HfZr2N (hafnium zirconium nitride) in Cmc21 / r²SCAN+rVV10 / volume: 18 Å³ per atom
CaMg8Hg15Cd8S32 in I-4, (110) face / r2SCAN / surface energy: 0.4 J/m²
magnesium aluminate spinel in Fd-3m, gap: HSE06, wavelength: 589, thickness: 500 / r²SCAN with independent particles and HSE06's gap, where absorption reaches 1 per μm / photon energy at which absorption reaches 1 per μm: 7.22 eV
FePt15Sc16O56 (iron platinum scandium oxide) in R-3m / r2SCAN / magnetic moment: 0.0 μB per atom
Co3Pd intermetallic in P63/mmc / r2SCAN / formation energy: 0.0 eV per atom
Mn7F16 in R-3 / r²SCAN+U, with faces that a learned potential relaxed and DFT didn't / formation energy of a 5 nm particle, from slabs that a learned potential relaxed and DFT didn't: -2.813 eV per atom
ordered Mg0.75Cd0.25Se in I-42m, point defect V_Cd×, under cadmium-rich conditions / r²SCAN+rVV10 / formation energy: 4.5 eV
CaNi2P2 (calcium nickel phosphide) in I4/mmm / r²SCAN+rVV10 / bulk modulus: 130 GPa
ordered Sr0.5Ca0.5F2 in P4/mmm / PBEsol / change of the gap with temperature near 300 K at a fixed lattice: -1.565 meV/K / electronic permittivity in PBEsol: 2.30 / static permittivity in PBEsol: 8.2 / mean energy of the polar phonons in PBEsol: 52 meV
Hf4InN2 in Cmcm, (023) surface / r2SCAN (remark: perhaps lowered by a distortion) / surface energy: 1.7 J/m²
KHoTe4 (potassium holmium telluride) in P4/nbm, (001) face, atoms: as cut / band alignment in G0W0 (on r²SCAN's bands) (remark: 4f levels left out) / ionisation energy by G0W0: 1.60 eV / electron affinity by G0W0: 0.65 eV
ordered Mg0.25Hg0.5Cd0.25S in I-42m, point defect Cu_i / the study of a defect (r²SCAN+rVV10, against HSE06's band edges) / defect's formation energy in mid-gap, under the growth that favours it: 0.38 eV / interstitial's formation energy in mid-gap, from its element: 0.26 eV
MnTaO4 (manganese tantalum oxide) in P-1 / HSE06 / magnetic moment: 0.0 μB per atom
NaMgAs (sodium magnesium arsenide) in P4/nmm / HSE06 / theoretical band gap: 1.8 eV
Hf2V3Co in R-3m, (11-20) surface, no spin / r2SCAN / surface energy: 2.6 J/m²
MnGe2Se4 in C2/m / r²SCAN+rVV10 / bulk modulus: 25 GPa